Simulation summary

Task: estimate the HISS result for tetragonal ordered PbS0.2Se0.4Te0.4(010) surface (I4mm, no. 107) (thickness t = 9.3 Å).
Answer: electron affinity 3.6 eV

Q: What does HSE06 hybrid DFT give for a (10-10) slab of Ni2Zn2Ge (nickel zinc germanide) (thickness: approx. 14 Å, indexing: ordered cell)?
A: The calculated band gap is 0.0 eV.

Q: What does HSE06 hybrid DFT give for a neutral Pd-on-Rh antisite (site 2 of 3) in Y6Rh5Pd (Cmmm) (36-atom cell)?
A: The density of states within about 0.4 eV of the Fermi level is 0.410 states/eV per atom.

Task: estimate the PBEsol+DMFT result for monoclinic intermetallic Mn2Pd6Ag(001) surface (C2/m, no. 12) (thickness t = 7.8 Å) (remark: not the ground state).
Answer: largest lasting moment of a d shell in the paramagnet 4.180 μB and largest instantaneous moment of a d shell 4.247 μB

Task: estimate the r2SCAN meta-GGA result for TaMoO4 (Cmmm).
Answer: energy of formation -2.4 eV/atom

Q: What does optPBE-vdW give for the (101) surface of W3B2 (P4/mbm) (9.7 Å film)?
A: The density of states within about 0.2 eV of the Fermi level is 0.582 states/eV per atom.

Task: estimate the DD-r²SCANH result for Bi substituting for Mg in Mg2SiO4 (Fd-3m) (25% Bi) (remark: doubtful).
Answer: calculated widest gap near the Fermi level 2.846 eV
Experimentally, undoped Mg2SiO4 (forsterite, Pnma) has a band gap of 8.7 eV (300 K, normal-incidence specular reflectance).

Q: What does HSE06 hybrid DFT give for a Ni-for-Cu substitution (Ni_Cu) (site 2 of 2) in tetragonal intermetallic Cu3Sn (I4/mmm, no. 139) (sublattice concentration 1/24)?
A: The density of states within about 0.4 eV of the Fermi level is 0.206 states/eV per atom.